DFT results

NpAcN3 (No. 167) was studied in r2SCAN, where its density equals 10.9 g/cm³.
ordered AgGa0.25Al0.75 (No. 12) was studied in r2SCAN, where its density equals 7.29 g/cm³.
Within r2SCAN, Pt2USi2 (No. 12) is found to have a density of 13 g/cm³.
When CdYb2Se4 (Fd-3m) is measured, the density is 6.6 g/cm³ (spinel). CdYb2Se4 (No. 227) was studied in r2SCAN+rVV10, where its density equals 6.64 g/cm³.